Calculated properties

According to r²SCAN, ScPdAuAl [F-43m, cubic] has a states at the Fermi level per eV per atom of its element (Sc 3d) of 0.72, a states at the Fermi level per eV per atom of its element (Pd 4d) of 0.25, a states at the Fermi level per eV per atom of its element (Au 5d) of 0.12 and a states at the Fermi level per eV per atom of its element (Al 3p) of 0.45.
According to r²SCAN, Ca4Al [Ibam, orthorhombic] has a states at the Fermi level per eV per atom of its element (Ca 3d) of 0.77 and a states at the Fermi level per eV per atom of its element (Al 3p) of 0.93.
According to r²SCAN, TiNb2V [P4/mmm] has a states at the Fermi level per eV per atom of its element (Ti 3d) of 1.02, a states at the Fermi level per eV per atom of its element (Nb 4d) of 1.04 and a states at the Fermi level per eV per atom of its element (V 3d) of 1.04.
At the r²SCAN level, NiRh3Pt12 [P4/mmm, tetragonal] shows a states at the Fermi level per eV per atom of its element (Ni 3d) of 1.54, a states at the Fermi level per eV per atom of its element (Rh 4d) of 1.68 and a states at the Fermi level per eV per atom of its element (Pt 5d) of 1.09.
At the r²SCAN level, Pd9In2Te [P4/mmm, tetragonal] shows a states at the Fermi level per eV per atom of its element (Pd 4d) of 0.46, a states at the Fermi level per eV per atom of its element (In 5s) of 0.13, a states at the Fermi level per eV per atom of its element (In 5p) of 0.11, a states at the Fermi level per eV per atom of its element (Te 5s) of 0.034 and a states at the Fermi level per eV per atom of its element (Te 5p) of 0.61.
According to r²SCAN, V5Zn [C2/m, monoclinic] has a states at the Fermi level per eV per atom of its element (V 3d) of 0.89 and a states at the Fermi level per eV per atom of its element (Zn 3d) of 0.026.
At the r²SCAN level, Zr2FeZn3 [R-3m, rhombohedral] shows a states at the Fermi level per eV per atom of its element (Zr 4d) of 0.85, a states at the Fermi level per eV per atom of its element (Fe 3d) of 1.47 and a states at the Fermi level per eV per atom of its element (Zn 3d) of 0.018.
According to r²SCAN, Ag2Bi [Fd-3m, cubic] has a states at the Fermi level per eV per atom of its element (Ag 4d) of 0.031, a states at the Fermi level per eV per atom of its element (Bi 6s) of 0.024 and a states at the Fermi level per eV per atom of its element (Bi 6p) of 0.53.
According to r²SCAN, Ba3Au2Al9 [Immm, orthorhombic] has a states at the Fermi level per eV per atom of its element (Ba 5d) of 0.41, a states at the Fermi level per eV per atom of its element (Au 5d) of 0.054 and a states at the Fermi level per eV per atom of its element (Al 3p) of 0.19.
At the r²SCAN level, Sc2Mo4Zn3C3 [C2/c, monoclinic] shows a states at the Fermi level per eV per atom of its element (Sc 3d) of 0.61, a states at the Fermi level per eV per atom of its element (Mo 4d) of 0.88, a states at the Fermi level per eV per atom of its element (Zn 3d) of 0.016 and a states at the Fermi level per eV per atom of its element (C 2p) of 0.11.
According to r²SCAN, SrNi2Sb2 [I4/mmm, tetragonal] has a states at the Fermi level per eV per atom of its element (Sr 4d) of 0.32, a states at the Fermi level per eV per atom of its element (Ni 3d) of 0.57, a states at the Fermi level per eV per atom of its element (Sb 5s) of 0.036 and a states at the Fermi level per eV per atom of its element (Sb 5p) of 0.31.
At the r²SCAN level, Zr2C [Pnma] shows a states at the Fermi level per eV per atom of its element (Zr 4d) of 0.87 and a states at the Fermi level per eV per atom of its element (C 2p) of 0.097.